1. Ni2In-type Rb₂S (space group #194): HSE computed E_gap 3.12 eV
2. BaEuTe₄ (space group #125): GGA-PBE computed E_gap 0.00 eV
3. Ca3BN3 (space group P4/mmm): r2SCAN+rVV10 computed E_gap 0.82 eV
4. AgCr₂S₄ (space group #160): r²SCAN computed E_gap 0.00 eV
5. CuFe₅O₈ (space group #166): r²SCAN computed E_gap 0.00 eV
6. Ce₂CdN₂Se₂ (space group #137): HSE computed E_gap 1.92 eV
7. CdSiTe3 (space group C2/m): r2SCAN+rVV10 computed E_gap 0.98 eV
8. La₂EuO₂F₄ (space group #164): r²SCAN computed E_gap 0.48 eV